Calculated properties

r²SCAN+rVV10 predicts that C12H18N8O2 (P-1) has an electron mass (at 12° from a) of 3.2 m_e, an electron mass (at 10° from the normal to the ab plane) of 5.9 m_e and an electron mass (at 25° from the normal to the ac plane) of 37 m_e. r²SCAN+U gives MnAl6Si4O19 (P21/m) an electron mass (along b) of 8.9 m_e.